{"formula": "strontium hydride", "sg": "Fm-3m, No. 225", "xc": "r2SCAN", "net magnetic moment μ [Bohr magnetons per atom]": 0.00}
{"formula": "Ba4Mn3SiO12", "sg": "R-3m, No. 166", "xc": "r2SCAN", "D_calc [g/cm³]": 6.25, "energy relative to competing phases [meV/atom]": 73, "cohesive energy per atom [eV atom⁻¹]": 5.53}
{"formula": "K2FeO3", "sg": "Cmcm, No. 63", "xc": "r²SCAN+U", "max. atomic moment [μ_B]": 3.11, "magnetization [T]": 0.00, "FM stabilisation energy against the most favourable competing order [meV per magnetic atom]": -109}
{"formula": "Li8Bi2O7", "sg": "C2/m", "xc": "r2SCAN", "D_calc [g/cm³]": 4.79, "energy relative to competing phases [meV/atom]": 63, "cohesive energy per atom [eV atom⁻¹]": 3.94}
{"formula": "Nb2V2O7F5", "sg": "P1, No. 1", "xc": "r²SCAN+rVV10", "calculated band gap [eV]": 1.14}
{"formula": "Co2NbSn", "sg": "I4/mmm, No. 139", "xc": "r2SCAN", "E_form [eV atom⁻¹]": -0.08}
{"formula": "CaMnPH", "sg": "P4/nmm", "xc": "r²SCAN+rVV10", "D_calc [g/cm³]": 3.39, "energy relative to competing phases [meV/atom]": -48, "cohesive energy per atom [eV atom⁻¹]": 3.81}
{"formula": "Mg3Rh", "sg": "P-1", "xc": "PBEsol", "D_calc [g/cm³]": 4.10, "D(E_F) [per eV per atom]": 0.46}
{"formula": "Li2Al4O7", "sg": "C2/m, No. 12", "xc": "r2SCAN", "calculated band gap [eV]": 6.50}
{"formula": "Ba3Y2Fe3O12", "sg": "P1, No. 1", "xc": "r²SCAN+U", "net magnetic moment μ [Bohr magnetons per atom]": 0.00}
{"formula": "Y3Zr7Si8", "sg": "P1, No. 1", "xc": "r2SCAN", "volume [Å^3/atom]": 19.8}
{"formula": "OsGa2Al", "sg": "P4_2/mnm, No. 136", "xc": "PBE", "net magnetic moment μ [Bohr magnetons per atom]": 0.00}
{"formula": "SrRhSi", "sg": "P4/nmm, No. 129", "case": "no spin", "xc": "r2SCAN", "calculated band gap [eV]": 0.00}
{"formula": "ZrPdP", "sg": "P-62m, No. 189", "xc": "r2SCAN", "G-modulus [GPa]": 71, "tensile modulus [GPa]": 187}
{"formula": "Rb2NiMnCl6", "sg": "P4/mmm", "xc": "r²SCAN+U+rVV10 fit to orders, Monte Carlo", "antiferromagnetic ordering temperature T_N by total-energy mapping [K]": 232}
{"formula": "CsAlGe3O8", "sg": "P-1", "xc": "r²SCAN+rVV10", "volume [Å^3/atom]": 13.7}
{"formula": "beta-NaFeO2-type zinc germanium nitride", "xc": "r2SCAN", "D_calc [g/cm³]": 6.07, "energy relative to competing phases [meV/atom]": -229, "cohesive energy per atom [eV atom⁻¹]": 4.07}
{"formula": "KNaNi2O4", "sg": "C2/m", "case": "start: r²SCAN", "xc": "spin-polarised G0W0 from r²SCAN", "lowest empty d level relative to the conduction band minimum (G0W0 on top of r²SCAN) [eV]": 0.00}
{"formula": "Pa2ZrO5S2", "sg": "P3m1, No. 156", "xc": "HSE06", "calculated band gap [eV]": 2.32}
{"formula": "YPdO2", "sg": "R-3m", "xc": "PBEsol", "E_form [eV atom⁻¹]": -2.17}
{"formula": "CsPdPb4", "sg": "I4/mcm, No. 140", "xc": "r2SCAN", "E_form [eV atom⁻¹]": -0.27}
{"formula": "HgSb2Se4", "sg": "C2/m, No. 12", "xc": "r²SCAN+rVV10", "volume [Å^3/atom]": 27.9}
{"formula": "Y2Mn3O6", "sg": "C2/m, No. 12", "xc": "r²SCAN+U", "volume [Å^3/atom]": 13.1}
{"formula": "Ba2ZnBi2", "sg": "Ibam, No. 72", "xc": "PBE", "calculated band gap [eV]": 0.14}